a-SiO₂ (4.1 OH/nm²), reaction O-[C6H15Si]* + HfCl4 → O-HfCl3* + [C6H15Si]Cl at a full inhibitor layer of butyl(dimethylamino)dimethylsilane (bound by SiMe2(nBu)(NMe2) + H* → SiC6H15* + C2H7N; 2.1 per nm²), at a gas pressure of 10 Pa, in a 1.45 nm² simulation cell by transition-state theory on rev-vdW-DF2//r2SCAN+rVV10 (remark: not checked against measurements; one patch of a glass that a learned potential made; the slab has a lower form; with estimated vibrations) => log10(r_net / s⁻¹) per site at 150 °C, competing reactions neglected -17.1, log10(r_net / s⁻¹) per site at 250 °C, competing reactions neglected -13.9, log10(r_net / s⁻¹) per site at 350 °C, competing reactions neglected -11.7